Computed values

When magnesium-site chromium in AlInMgTe<sub>4</sub> (space group #82) is calculated with r²SCAN+rVV10 with HSE06 band edges, the emission width at 300 K (hole capture at charge -1) is 0.21 eV. We ran r²SCAN with HSE06 band edges on Al on Ti's site in BaTiF6 (space group R-3m) (remark: further charges may be stable) and found that its emission width at 300 K (electron capture at charge 0) is 0.99 eV. When barium-site potassium in SrBa<sub>2</sub>SeO<sub>6</sub> (space group #225) is calculated with r²SCAN with HSE06 band edges (remark: further charges may be stable), the emission width at 300 K (electron capture at charge 0) is 0.70 eV. We ran r²SCAN+rVV10 with HSE06 band edges on cadmium-site vanadium in Cd<sub>4</sub>TeSe<sub>2</sub>S (space group #121) and found that its emission width at 300 K (hole capture at charge 0) is 0.32 eV.